First-principles data

[r²SCAN molecular dynamics] H-capped Si0.5Ge0.5(100)-(2×1) surface (one H per dimer atom) in which 6.5 H per nm² have been exchanged for Cl, recoil ejection of SiCl from the surface, SiCl launched as a whole with 7.543 eV along the outward normal, its Si having 3 bonds to surface Ge and lying 2.03 Å below the outermost atom, 1.22 nm² surface cell, T = 0 K, single trajectory: mag. moment on the SiCl (atomic spheres, 129.03 fs) = 0.19 μB, mag. moment on the SiCl (atomic spheres, 159.54 fs) = 0.18 μB, mag. moment on the SiCl (atomic spheres, 194.42 fs) = 0.25 μB